## sulvanite (Cu3VS4), element: V
r2SCAN+U+V (U and V by linear response) results
maximum atomic moment m_max within r²SCAN+U+V: 0.00 μ_B